According to optB86b-vdW, Al2Te3 bilayer (α-In2Se3 type) with the upper layer fourfold side up on the lower layer fourfold side down, sliding from AbBcA BaCcB to AbBcA CbAaC (atomic planes listed from the bottom, A/B/C for anions and a/b/c for cations) (remark: not checked against measurements) has a lattice constant set equal to that of the freestanding monolayer of 4.090 Å, a change in electrostatic potential difference across the slab (vacuum above minus vacuum below) of -109.2 mV, an out-of-plane 2D switchable polarisation (magnitude of ΔPz/2) of 0.484 pC/m, a 2D elastic tensor component C11 of one layer of 77.4 N/m and a 2D elastic tensor component C12 of one layer of 26.6 N/m.
According to optB86b-vdW, an antiparallel bilayer of GaSe-type AlSe sliding from AbbA BaaB to AbbA CbbC stacking (atomic planes listed from the bottom, A/B/C for anions and a/b/c for cations) (remark: not checked against measurements) has a lattice constant set equal to that of the freestanding monolayer of 3.750 Å.
According to DFT (LDA), a parallel-stacked MoSi2N4 bilayer on the sliding path from AbBcBbA BcCaCcB to AbBcBbA CaAbAaC stacking (in-plane lattice strained +2% along both axes, site letters run upward, cations lowercase and anions uppercase) (remark: not checked against measurements) has a lattice parameter fixed to that of the isolated monolayer at the same strain of 2.936 Å, a change in electrostatic potential difference across the slab (vacuum above minus vacuum below) of -351.6 mV, an out-of-plane 2D switchable polarisation (magnitude of ΔPz/2) of 1.557 pC/m, a sliding energy barrier of 12.08 meV per unit cell, a sliding energy barrier per unit area of 1.618 meV Å⁻² and a maximum interlayer shear stress of 481 MPa.
According to DFT (LDA), an α-In2Se3-type monolayer of AlInS2Se (S-Al-Se-In-S from the bottom) (relaxed from a polar start, fourfold metal below and sixfold above) (remark: not checked against measurements; another form is lower than the polar one) has a lattice parameter of 3.744 Å, a vertical distance between the topmost and bottommost atoms of 6.22 Å, a z of the middle anion minus the mean metal z of 0.266 Å, a P_2D (out of plane, positive upward) of -15.20 pC/m and a V(top vacuum) − V(bottom vacuum) of -1.717 V.
At the optB86b-vdW level, a parallel bilayer of CdI2-type ZnBr2 sliding from AbC AbC to AbC BcA stacking (atomic planes listed from the bottom, A/B/C for anions and a/b/c for cations) (remark: not checked against measurements) shows a lattice constant set equal to that of the freestanding monolayer of 3.734 Å.
According to rev-vdW-DF2, a bilayer of ZrSSe (S-Zr-Se from the bottom) on SnSe2 sliding from AbC AcB to AbC BaC stacking (sites lettered from the bottom, anions in capitals, strained to a common lattice) (remark: not checked against measurements) has a lattice parameter of 3.772 Å, a change in electrostatic potential difference across the slab (vacuum above minus vacuum below) of -11.9 mV and an out-of-plane 2D switchable polarisation (magnitude of ΔPz/2) of 0.053 pC/m.
At the r²SCAN+rVV10 level, an anti-aligned CdCl2-on-SnSe2 bilayer under in-plane interlayer translation from the AbC AcB to the AbC BaC registry (stacking listed bottom to top, anions in uppercase, layers strained to a common in-plane lattice constant) (remark: not checked against measurements) shows a lattice parameter of 3.815 Å, an in-plane biaxial strain of the SnSe2 layer of -0.03 %, an in-plane biaxial strain of the CdCl2 layer of 0.06 %, a change in electrostatic potential difference across the slab (vacuum above minus vacuum below) of 7.1 mV, an out-of-plane 2D switchable polarisation (magnitude of ΔPz/2) of 0.031 pC/m and an areal interlayer binding energy of the AbC AcB stacked bilayer of 12.92 meV Å⁻².
According to DFT (LDA), ZrSSe over PtSe2 (Se, Zr and S planes from the bottom up) under AbC AcB-to-AbC BaC sliding (stacking listed bottom to top, anions in uppercase, layers strained to a common in-plane lattice constant) (remark: not checked against measurements) has a lattice parameter of 3.668 Å.